{"compound": "TiWSi2", "space_group": "P-6m2, No. 187", "system": "substitutional molybdenum on the tungsten site (MoW), 1 in 9", "method": "r²SCAN", "remark": "doubtful: it includes the strain energy of another functional's geometry", "substitution energy [eV]": -0.4}
{"compound": "SiGeC2", "space_group": "P-4m2, No. 115", "system": "substitutional arsenic on the carbon site (AsC) (next to 4 Si), 1 in 16", "method": "PBEsol", "substitution energy [eV]": 3.0}